Calculations on a surface Al atom (bonded to 9 Al, and to I of the adsorbate; 0.2 Å above the adsorbate-free surface's top heavy atom; one of 2 alike) beside intact adsorbed SiH2I2 on pristine aluminum (111) substrate (surface coverage 0.91 nm⁻²) with r²SCAN ΔSCF on r²SCAN+rVV10 geometries (remark: its lab check passed, but had no case like this) yield a core-level Al 2p3/2 binding energy (from the Fermi level, calibrated to one measured line) of 72.91 eV, a core-level Al 2p3/2 binding-energy shift (relative to the substrate's own line) of 0.26 eV, an initial-state part of the Al 2p3/2 shift (relative to the substrate's own line) of 0.28 eV and a final-state (screening) part of the Al 2p3/2 shift (relative to the substrate's own line) of -0.02 eV.
Calculations on the ligand transfer F* + AlCl(CH3)2 → CH3* + AlFCl(CH3), which hands CH3 to a top Al atom (originally bonded to 3 O and 3 F; already with 2 CH3 in place of as many F) on surface-fluorinated α-Al2O3(0001), 15.3 F nm⁻² (1.37 nm^2 surface supercell) with ωB97M-V//r²SCAN+rVV10 (remark: not checked against measurements; a surface atom is also pulled from its site; other bonds change too) yield a reaction energy (from the separated reactants to the separated products) of 1.66 eV, a reaction energy (from the separated reactants to the adsorbed products, before desorption) of 0.48 eV and a desorption energy of the gaseous product of 1.18 eV.
Calculations on aqueous [WO2(H2SiO4)(H3SiO4)(OH)(H2O)]²⁻ (distorted octahedral, singlet, ligand bound by 2 O, protonated at O ×5; ligand, in any protonation state: silicate) with ωB97M-V/SMD//B3LYP-D4 with no outer waters yield a HOMO energy of -9.801 eV, a LUMO energy (may be a diffuse state) of 0.681 eV, a continuum solvation energy of -835.0 kJ/mol and a dipole moment (about the center of mass) of 9.04 D.
Calculations on an ordered monolayer of the amine C8H19N (R-NH2 → RNH2*, R = octyl) on unmodified TiC (100) surface (surface density 4.29 molecules per nm², 2 in each cell) with r²SCAN+rVV10 on rev-vdW-DF2 geometries (remark: this kind of calculation missed its lab check; such changes were mostly too negative) yield a change in work function on coating of -2.21 eV.
With r²SCAN on HSE06 geometries, we obtain for substitutional C on the O site neighboring substitutional F on the O site in polar orthorhombic hafnia in #29 (charge 0, spin 1/2, on the O site with 3 Hf at a mean 2.10 Å and the O site with 4 Hf at a mean 2.18 Å, about C1 symmetry, nucleus: O with 4 Hf at 2.12 to 2.25 Å, 2.56 Å from the atom with the most spin) (remark: this charge is never the stable one; the electron may be partly the host's own; in a test radical the isotropic part was over 25% off the all-electron value) an isotropic ¹⁷O hyperfine coupling a of -32.1 MHz and an axial ¹⁷O hyperfine coupling b (A∥ = a + 2b) of -9.50 MHz.
With PBE0-D3(BJ)//ωB97X-D3(BJ), we obtain for the gas-phase dissociation YEt2(NH2) → YEt(NH2) + C2H5 (remark: not checked against measurements) a bond dissociation energy at 0 K of 2.60 eV.
With ωB97M-V/SMD//B3LYP-D4, we obtain for the aluminum silicate model compound SiF3-OAl(OH)2(H2O) undergoing Si–O cleavage by HF2⁻ in aqueous medium (3 additional explicit H₂O, etchant at 1 mol L⁻¹, associative reaction path) (remark: this method missed its lab check; includes the metal's uptake of water; the metal may hold too few waters; forms with a further bridge, which can be much lower, were left out) an electronic energy of the third intermediate relative to the separated reactants (adduct) of -143.8 kJ/mol, an electronic energy of the fourth transition state relative to the separated reactants (Si-O breaks) of -90.2 kJ/mol and an electronic energy of the product complex relative to the separated reactants of -95.5 kJ/mol.
With r²SCAN+rVV10, we obtain for an orthorhombic (Pca2_1) ZrO2(001) ferroelectric capacitor with Ti-terminated TiN(111) electrodes at zero bias (8 cation planes thick, rock-salt TiN strained to fit the film, abrupt single-domain model, polarization counted from cubic fluorite, with 1/2 H added for each outermost cation at its top interface, polarized away from the top interface, at the interface that the polarization points toward) (remark: not checked against measurements; the film reconstructed here) a distance from the film's outermost cations to the electrode's first plane of 2.60 Å, a buckling of the electrode's first plane of 0.27 Å, a Bader charge of the nearer half of the electrode of 5.71 e/nm², a mean Bader charge of the film's outermost O of -1.42 e and a greatest height of the film's O beyond its outermost cations of 1.52 Å.